Calculated properties

## amorphous silicon magnesium barium oxynitride (Si0.71Mg0.24Ba0.05O0.437N0.849)
r²SCAN with HSE06's shift results
remark: a learned potential made the glass
calculated Tauc band gap: 4.69 eV
index of refraction (n) for 633 nm light: 1.875

## amorphous silicon magnesium oxynitride (Si0.91Mg0.09O0.995N0.61)
r²SCAN with HSE06's shift results
remark: a learned potential made the glass
calculated Tauc band gap: 5.28 eV
index of refraction (n) for 633 nm light: 1.706

## amorphous yttrium zirconium oxynitride (Y0.86Zr0.14O0.974N0.398)
r²SCAN with HSE06's shift results
remark: a learned potential made the glass
calculated Tauc band gap: 3.40 eV
index of refraction (n) for 633 nm light: 2.245

## amorphous Si59Sr33Ca8 oxide
r²SCAN with HSE06's shift results
remark: a learned potential made the glass
calculated Tauc band gap: 6.15 eV
index of refraction (n) for 633 nm light: 1.613